Mg2Zr2NiPdIn2 (space group P-4m2) was studied in r2SCAN, where its volume equals 18.8 Å³ per atom.
Within r2SCAN+rVV10, barium magnesium gold silicide (BaMgAuSi2) (space group I-4m2) is found to have a volume of 21.7 Å³ per atom.
Within PBEsol, VCu3 intermetallic (space group Fm-3m) is found to have a volume of 11.8 Å³ per atom.
Within AM05, lithium calcium silver chloride (LiCa2AgCl6) (space group R3) (+2% biaxial strain parallel to (0001)) is found to have a volume of 24.9 Å³ per atom.
Within MACE-MPA-0 (machine-learned potential), Zr8Rh2FeNi (space group P4212) (-0.75% biaxial strain in the (001) plane) is found to have a volume of 19.4 Å³ per atom.
Within PBEsol, NiMnSb2O8 (space group Cmmm) is found to have a volume of 10.7 Å³ per atom.
Within optPBE-vdW, Hf2ZrNbS8 (space group P3m1) (at 8 GPa) is found to have a volume of 19.3 Å³ per atom.
carbon diselenide (space group Pbcn) (at p = 4 GPa) was studied in rVV10, where its volume equals 22.9 Å³ per atom.